Calculated properties

## tetragonal La2H5 [I41/amd, #141]
GGA-PBEsol results
unit-cell parameter a: 5.503 Å
c lattice constant: 11.23 Å

## MnFe [P4/mmm]
GGA-PBEsol results
remark: doubtful
unit-cell parameter a: 2.433 Å
c lattice constant: 3.447 Å
density: 9.019 g/cc
nearest-neighbor distance averaged over all atoms: 2.433 Å
minimum distance between any two atoms: 2.433 Å

## trigonal Cd3SSeTe [P3m1, #156]
GGA-PBEsol results
unit-cell parameter a: 4.335 Å
c lattice constant: 21.34 Å

## L12 Au3Ag [Pm-3m]
r2SCAN meta-GGA results
unit-cell parameter a: 4.117 Å
density: 16.62 g/cc
nearest-neighbor distance averaged over all atoms: 2.911 Å
minimum distance between any two atoms: 2.911 Å

## Pt2GeSi [Pmn21]
GGA-PBE results
unit-cell parameter a: 3.652 Å
cell length b: 5.796 Å
c lattice constant: 6.073 Å
density: 12.68 g/cc
nearest-neighbor distance averaged over all atoms: 2.477 Å
minimum distance between any two atoms: 2.435 Å

## monoclinic Ga6TeSe3S2 [Cm, #8]
PBE+D3(BJ) results
unit-cell parameter a: 6.522 Å
cell length b: 11.30 Å
c lattice constant: 8.262 Å
density: 4.798 g/cc
nearest-neighbor distance averaged over all atoms: 2.439 Å
conventional unit cell angle β: 105.6 degrees

## C1b MnPtSb, point defect Zn_Pt, 25% Zn
GGA-PBEsol results
unit-cell parameter a: 6.181 Å
average bond length at the dopant site (8 nearest neighbors): 2.696 Å
volumetric strain based on volume per atom: 1.990 %

## rhombohedral MnZnSe2 [R3m, #160]
GGA-PBE results
unit-cell parameter a: 4.114 Å
c lattice constant: 40.48 Å